hydroxylated (101) surface of α-cristobalite SiO₂, 4.9 OH nm⁻², all single silanols, reaction O-H* + SiH2I2 → O-SiH2I* + HI (first ligand exchange), surface supercell of 1.63 nm²
functional: ωB97M-V//r2SCAN+rVV10
remark: r2SCAN+rVV10 missed its lab check on barriers
surface reaction barrier from the adsorbed reactant, E_act: 0.74 eV
saddle-point energy relative to the separated reactants: 0.19 eV
reverse reaction barrier relative to the adsorbed product state: 0.90 eV
overall energy barrier including desorption (largest rise from any state to a later one): 0.74 eV

bare, unpassivated (110) RuAl, surface Al atom (bonded to 6 Ru and 3 Al, and to Cl of the adsorbate; level with the adsorbate-free surface's top heavy atom) beside reacted SiCl4 (split into Cl2Si (on Ru) and 2 × Cl (on Al and Ru)), surface coverage 1.00 nm⁻²
functional: r2SCAN+rVV10
remark: other products may be lower
shortest Al–Ru bond: 2.51 Å
Al-Ru bond length (max): 2.67 Å
shortest Al–Al bond: 2.93 Å
maximum bond distance r_max(Al–Al): 2.95 Å
bond length between surface Al and adsorbate Cl: 2.39 Å

Cl on O's site in a stack of monoclinic HfO₂(010) between Pt(111) electrodes, distance to the outermost electrode plane 2.1 Å, interface 1, neighbours: 2 Hf, 1 Pt, sheet density 9.4×10¹³ cm⁻²
functional: LAK
remark: one site in one model; run without spin
electron transfer to the electrode from the defect (QTAIM/Bader), number of electrons: 0.38
Bader partial charge of Cl: -0.66 e

gas-phase dissociative ionization e⁻ + SiMe3(dmae) → SiMe3 + dmae⁺ (rearranged) + 2 e⁻, dmae: 2-dimethylaminoethoxo
functional: PBE0-D3(BJ)//ωB97X-D3(BJ)
remark: not checked against measurements
thermochemical threshold E_th(0 K): 9.71 eV

Pca2_1 HfO₂ (101) slab in vacuum (8 cation layers), polar axis along c, 3 HF adsorbed on each surface per 36 Å² cell
functional: PBEsol on r2SCAN+rVV10 geometries
remark: not checked against measurements; includes the effect of the field from its faces' net charge; it may have no barrier to the lower form; only metastable
surface excess energy per unit area relative to the parent crystal and gaseous HF at 0 K, averaged over both sides: -0.481 J m⁻²
E_rel w.r.t. monoclinic P21/c bulk and HF(g) at 0 K: -76.5 meV per cation
[E(slab + n HF) − E(bare slab) − n E(HF)]/n: -1.856 eV

amorphous InGaZnO₄ quenched at 3 K/ps, O atom (neighbours Ga at 1.81 Å (which has 4 O), In at 2.13 Å (6 O), In at 2.20 Å (5 O), In at 2.63 Å (5 O); 2.5 Å from the defect) at an O vacancy (charge 0; the missing O was bonded to 2 In and 1 Ga; nearest metals Ga at 1.5 Å, In at 1.8 Å, In at 2.4 Å, Zn at 3.2 Å and Zn at 3.2 Å)
functional: r2SCAN ΔSCF
remark: not checked against measurements; a learned potential made the glass
O 1s XPS binding energy shift vs. the mean over O atoms in the defect-free film: 0.13 eV

isolated neutral C–Hg diatomic system, lowest-energy electronic solution found, classical scattering integral over the repulsive part of the pair potential, C impact on Hg at rest, energy as E_lab
functional: scalar-relativistic r2SCAN
remark: not checked against measurements
nuclear stopping cross section at 106 eV: 32.1 eV Å²
nuclear stopping cross section at 318 eV: 57.5 eV Å²
nuclear stopping cross section at 1060 eV: 96.7 eV Å²
nuclear stopping cross section at 3180 eV: 135 eV Å²

GaN, chlorine incorporated on the nitrogen sublattice, defect charge of +2
functional: DFT-HSE06
Cl self-force constant along the softest principal axis: 9.4 eV/Å²
intermediate principal on-site spring constant k_mid of chlorine: 9.5 eV/Å²
on-site force constant of Cl along the stiffest direction: 9.5 eV/Å²